Calculated properties

compound; space group; theory; result
β1-K2ThF6; -; HSE06; theoretical least direct gap 9.05 eV
Tl2Ba3Se4; P-3m1, #164; r2SCAN+rVV10; net magnetic moment 0.00 μB per atom
Cs4Au2O; I4/mmm, #139; HSE06; theoretical least direct gap 1.34 eV
NbMnAs; Pnma, #62; r2SCAN; formation energy -0.53 eV per atom
TlSbTeSe; P21/c; r2SCAN; formation energy -0.30 eV per atom
Pa2Mo2O11; Pmm2, #25; HSE06; theoretical least direct gap 3.12 eV
Cs2CrCl4; Cmce, #64; r2SCAN+U; formation energy -1.94 eV per atom
Li5SiP3; Imm2; LAK; volume 15.9 Å³ per atom
LiInP2Se6; P-31c, #163; an optimally tuned hybrid with spin-orbit coupling; theoretical band gap 2.54 eV
CaZrF6; R-3; r2SCAN+rVV10; volume 15.9 Å³ per atom
Ni9O10; P-1, #2; r2SCAN+U; "largest atomic moment 1.66 μB; lead of parallel spins over the best other order -67.3 meV per magnetic atom"
LiMo2O4; Imma; r2SCAN+U; net magnetic moment 0.00 μB per atom